According to GW (G0W0@r²SCAN), spinel ZnRh2O4 has a calculated electronic band gap of 2.33 eV. In the lab, it shows a band gap of 2.2 eV (spinel, approximate value).
According to hybrid DFT (HSE06), CsNpNbO6 (Imma) has a calculated electronic band gap of 3.24 eV.
According to hybrid DFT (HSE06), C10H8Cl2N2OPb (C2) has a calculated electronic band gap of 3.06 eV.
According to DFT (r2SCAN), Hf6NbBi2 (P-62m) has a calculated electronic band gap of 0.00 eV.
At the hybrid DFT (HSE06) level, SrSn2Te3 (Pmc21) shows a calculated electronic band gap of 0.90 eV.
According to hybrid DFT (HSE06), RbLa2CuSe4 (Cmcm) has a calculated electronic band gap of 1.80 eV.
According to hybrid DFT (HSE06), Na2BeB2O5 (C2/c) has a calculated electronic band gap of 6.76 eV.
According to hybrid DFT (HSE06), SrCoNbO5 (C2/c) has a calculated electronic band gap of 2.82 eV.
At the hybrid DFT (HSE06) level, AcFeO3 (Pm-3m) shows a calculated electronic band gap of 3.69 eV.
According to hybrid DFT (HSE06), Zn2InPN4 (Pmn21) has a calculated electronic band gap of 2.81 eV.
At the hybrid DFT (HSE06) level, CoSnO3 (R-3) shows a calculated electronic band gap of 2.76 eV.
According to hybrid DFT (HSE06), Rb2PbTeS (P21/m) has a calculated electronic band gap of 1.68 eV.
According to hybrid DFT (HSE06), Ba3AsN (P63/mmc) has a calculated electronic band gap of 1.46 eV.
According to hybrid DFT (HSE06), Li2CuSiS4 (Pmn21) has a calculated electronic band gap of 1.22 eV.
According to hybrid DFT (HSE06), RbAcTa2O7 (P4/mmm) has a calculated electronic band gap of 3.93 eV.
According to hybrid DFT (HSE06), TlCo2SbCl8 (C2/m) has a calculated electronic band gap of 3.61 eV.